{"compound": "α-cristobalite SiO₂(101) surface with 4.9 single silanol groups per nm²", "system": "band of the O-H stretch of hydrogen-bonded OH bonded to Si (one mode per cell) at the reacting site before the step O-HfCl3* + H2Se → O-HfCl2(SeH)* + HCl (earlier: HfCl4 binds at O-H and loses Cl as HCl), 1.6 nm² cell", "method": "DFT-PBEsol", "remark": "not checked against measurements", "infrared intensity (per cell, field normal to the surface) [km/mol]": 140}
{"compound": "β-Si3N4(0001) with 6.0 NH2 and 6.0 NH per nm²", "system": "band of the bend of NH bonded to two Si (mixed with the torsion of NH2 bonded to Si; the 3rd highest in wavenumber of 3 such; one mode per cell) at the reacting site before the step N-HfCl3* + NH3 → N-HfCl2(NH2)* + HCl (earlier: HfCl4 binds at N-H and loses Cl as HCl), 1.5 nm² cell", "method": "DFT-PBEsol", "remark": "not checked against measurements", "infrared intensity (per cell, field normal to the surface) [km/mol]": 0.0}
{"compound": "clean (110) surface of tungsten", "system": "band of the W-C stretch of CH bonded to two C and W (mixed with the skeletal bend at CH bonded to two C and two W; skeletal bend at CH bonded to two C and W; the lower in wavenumber of 2 such; one mode per cell) at the reacting site after the step aniline → NHPh* + H* (aniline dissociates at a bond to H), 1.1 nm² cell", "method": "r2SCAN+rVV10", "remark": "not checked against measurements; the product may have lower forms", "infrared intensity (per cell, field normal to the surface) [km/mol]": 0.1}
{"compound": "Si(110) with adsorbed H covering the rest of the surface", "system": "band of the bend of OH bonded to Si (mixed with the Si-O stretch of OH bonded to Si; motion of the slab's own bonds; one mode per cell) at the reacting site after the step H2O(g) → OH* + H* (at two bonded surface atoms (bare Si and bare Si)), 1.3 nm² cell", "method": "DFT-PBEsol", "remark": "not checked against measurements; the product may have lower forms; rough, from few k-points", "infrared intensity (per cell, summed over both in-plane directions) [km/mol]": 53}
{"compound": "clean (111) surface of iridium", "system": "band of the umbrella of CH3 bonded to O (one mode per cell) at the reacting site before the step OMe* + H* → MeOH (earlier: MeOH dissociates at a bond to H), 1.0 nm² cell", "method": "DFT-PBEsol", "remark": "not checked against measurements", "infrared intensity (per cell, field normal to the surface) [km/mol]": 0.2}
{"compound": "amorphous InGaZnO₄ with 6.9 OH/nm²", "system": "band of the O-H stretch of OH bonded to Ga (one mode per cell) at the reacting site before the step O-H* + WF6 → O-WF5* + HF, 1.2 nm² cell", "method": "rev-vdW-DF2", "remark": "not checked against measurements; one small patch, and a learned potential made the glass", "infrared intensity (per cell, field normal to the surface) [km/mol]": 3.6}
{"compound": "clean (111) surface of aluminum", "system": "band of the Al-O stretch of O bonded to Al and Mo (mixed with the Mo-O stretch of O bonded to Al and Mo; the lower in wavenumber of 2 such; one mode per cell) at the reacting site after the step MoO2Cl2 → MoO2Cl* + Cl*, 1.1 nm² cell", "method": "DFT-PBEsol", "remark": "not checked against measurements; the product may have lower forms", "infrared intensity (per cell, field normal to the surface) [km/mol]": 0.1}
{"compound": "amorphous HfO₂ with 6.7 OH/nm²", "system": "band of the O-H stretch of OH bonded to two Hf (2 modes per cell) at the reacting site after the step O-H* + O-HfCl3* → (O)2HfCl2* + HCl (earlier: HfCl4 binds at O-H and loses Cl as HCl), 1.2 nm² cell", "method": "DFT-PBEsol", "remark": "not checked against measurements; one small patch, and a learned potential made the glass; the product may have lower forms", "infrared intensity (per cell, field normal to the surface) [km/mol]": 34}
{"compound": "clean (111) surface of copper", "system": "band of the bend of CH bonded to two C (mixed with the bend of CH bonded to two C and Cu; the 7th highest in wavenumber of 8 such; one mode per cell) at the reacting site after the step aniline → NHPh* + H* (aniline dissociates at a bond to H), 0.9 nm² cell", "method": "rev-vdW-DF2", "remark": "not checked against measurements; the product may have lower forms", "infrared intensity (per cell, field normal to the surface) [km/mol]": 0.3}
{"compound": "Ge(100)-(2×1), with one OH and one H on each dimer, and every OH on the same side of the row", "system": "band of the C-C stretch of CH3 bonded to C (mixed with the N-C stretch of CH3 bonded to N; N-C stretch of CH2 bonded to C and N; the 2nd highest in wavenumber of 3 such; one mode per cell) at the reacting site after the step O-H* + Hf(NEtMe)4 → O-Hf(NEtMe)3* + HNEtMe, 1.3 nm² cell", "method": "rev-vdW-DF2", "remark": "not checked against measurements; the product may have lower forms", "infrared intensity (per cell, field normal to the surface) [km/mol]": 4.9}
{"compound": "Ru(0001) with a (2×2) O adlayer at quarter-monolayer coverage in hcp hollows", "system": "band of the antisymmetric C-H stretch of CH3 bonded to Pt (6 modes per cell) at the reacting site after the step Pt(MeCp)Me3 → C9H15Pt* + H* (Pt(MeCp)Me3 dissociates at a C-H bond of the ring's methyl), 1.0 nm² cell", "method": "DFT-PBEsol", "remark": "not checked against measurements; the product may have lower forms", "infrared intensity (per cell, field normal to the surface) [km/mol]": 33}
{"compound": "hydroxyl-terminated α-Al₂O₃(0001) (15.3 μ-OH/nm²)", "system": "band of the bend of OH bonded to two Al (mixed with the Al-O stretch of O bonded to two Al and Zn; the 3rd highest in wavenumber of 4 such; 4 modes per cell) at the reacting site after the step O-SiMe3* + ZnEt2 → O-ZnEt* + SiMe3Et (earlier: SiMe3(NMe2) binds at O-H and loses NMe2 as HNMe2), 1.4 nm² cell", "method": "r2SCAN+rVV10", "remark": "not checked against measurements; the product may have lower forms; less sure, as it couples to atoms that were held", "infrared intensity (per cell, field normal to the surface) [km/mol]": 45}